Calculations on a (100)-oriented surface of TaHfScO6 (P42nm, no. 102) (4.8 Å film) with HSEsol yield a computed lowest direct bandgap of 5.614 eV. With vdW-DF3-opt2, we obtain for a (11-20)-oriented surface of AuCs5As2 (R-3m, no. 166) (15.3 Å film) an E_vac − EF of 2.4 eV. Calculations on Fe substituting for Os in DyOs2Si2 (I4/mmm) (25% Fe) with HISS yield an electronic DOS in a window of about ±0.4 eV centered on the Fermi energy of 0.304 states/eV per atom, a degree of spin polarisation around EF of 12.46 %, a total magnetization of the cell of 11.82 Bohr magnetons and a maximum site-projected spin moment of 5.034 Bohr magnetons. Calculations on a (10-10)-oriented surface of AuYO2 (R-3m, no. 166) (10.2 Å film) with DFT-PBEsol yield an E_vac − EF of 4.5 eV. With SevenNet-0 (machine-learned potential), we obtain for ordered Cd0.8Zn0.2Se0.2Te0.8 (R3m, no. 160) a bulk modulus B0 of 36 GPa. With MS2, we obtain for Li substituting for Au (site 2 of 2) in MgAu6Ag (P-6m2) (1 in 18) an electronic DOS in a window of about ±0.4 eV centered on the Fermi energy of 0.294 states/eV per atom. With DFT-r2SCAN, we obtain for a (110)-oriented surface of Rh2MnZr (Fm-3m, no. 225) (8.9 Å film) (remark: doubtful: it includes the strain energy of another functional's geometry) a specific surface energy of 1.9 J/m². With PET-MAD-S 1.6 (machine-learned potential), we obtain for ordered Hf0.375Zr0.625N (P3m1, no. 156) an E_f of -2.0 eV/atom. With DFT-HSE06, we obtain for the (11-20) surface of Cr2TaNbC4 (R-3m) (6.1 Å film) an electronic DOS in a window of about ±0.2 eV centered on the Fermi energy of 0.243 states/eV per atom, a degree of spin polarisation around EF of 73.44 % and a maximum site-projected spin moment of 2.801 Bohr magnetons. With PET-OMAD-S (machine-learned potential), we obtain for ZnCaBa (P4/nmm, no. 129) a modulus of rigidity (Hill average) of 12.19 GPa, a Hill-averaged Young's modulus of 29.91 GPa, a C11 of 38.74 GPa, a C12 of 8.39 GPa, a C13 of 11.51 GPa and a C33 of 25.83 GPa. Calculations on Ru substituting for Ge in GeBi4Te7 (P-3m1) (1 in 4) with PBEsol+DMFT yield a largest screened d-shell local moment in the paramagnetic phase of 0.000 Bohr magnetons and a largest instantaneous d-electron local moment of 1.231 Bohr magnetons. With DFT-PBEsol, we obtain for In2PtPd3Ca4 (P1, no. 1) a longitudinal sound speed in the polycrystalline material of 3.948 km s⁻¹, a transverse elastic wave velocity in the polycrystal of 2.036 km s⁻¹ and a ΘD (elastic) of 241.3 K. Calculations on a neutral Rb vacancy in Rb2CuF5 (P4/mmm) (32-atom cell) with EV93 (remark: doubtful) yield a computed largest eigenvalue gap in the neighborhood of the Fermi level of 0.695 eV. With r²SCAN+SOC, we obtain for a (10-10)-oriented surface of AlIrLu (P-62m, no. 189) (6.0 Å film) (remark: doubtful: it includes the strain energy of another functional's geometry) a specific surface energy of 1.7 J/m². With DFT-HSE06, we obtain for Tl3PO4 (P63) a cell length a of 8.808 Å, a cell length c of 5.132 Å, a density ρ of 6.821 g/cc, an average nearest-neighbor distance ⟨dNN⟩ of 1.907 Å and a mean nearest-neighbour (NN) distance of phosphorus for a coordination number of 4 of 1.544 Å. Experimentally, it has a = 8.355, c = 5.112 Å (hexagonal). With AM05, we obtain for a (100)-oriented surface of Pd10Mn (C2/m, no. 12) (13.4 Å film) an E_vac − EF of 4.7 eV. With r²SCAN+D3(BJ)-ATM, we obtain for Zn11PdZr (P-1, no. 2) an electronic DOS in a window of about ±0.4 eV centered on the Fermi energy of 0.284 states/eV per atom. With DFT-HSE06, we obtain for ZnHgCdTe3 (P3m1, no. 156) a cell length a of 4.543 Å and a cell length c of 22.28 Å. With r²SCAN+D3(BJ), we obtain for In2Sb3GaTe9 (Cm) a mean nearest-neighbour (NN) distance of indium for a coordination number of 6 of 3.037 Å. With DFT-r2SCAN, we obtain for neutral Va(Ti) in TiSi4C5 (Imm2, no. 44) (50-atom cell) (remark: doubtful: two programs disagree under PBEsol) a maximum site-projected spin moment of 0.483 Bohr magnetons. With DFT-r2SCAN, we obtain for a (100)-cut slab of Fe2O3 (iron(III) oxide) (about 10 Å thick, with Co for the outermost Fe) (remark: doubtful: the cell isn't fully relaxed) an electronic DOS in a window of about ±0.2 eV centered on the Fermi energy of 0.226 states/eV per atom, a degree of spin polarisation around EF of -95.11 % and a maximum site-projected spin moment of 3.888 Bohr magnetons. Calculations on neutral P(Al) in AlGa2BP4 (P3m1, no. 156) (32-atom cell) with DFT-HSE06 yield a computed energy gap between occupied and unoccupied states of 0.000 eV. With DFT-r2SCAN, we obtain for O substituting for S in CaAg2GaS4 (I-42m) (1 in 16) a cell length a of 6.819 Å, a cell length c of 7.045 Å, a mean distance between the dopant and its 3 nearest neighbours of 2.159 Å and a lattice volume change on a per-atom basis of -2.079 %. Calculations on V3TiZr2N8 (Cm, no. 8) with DFT-PBEsol yield a computed E_gap of 0.0 eV.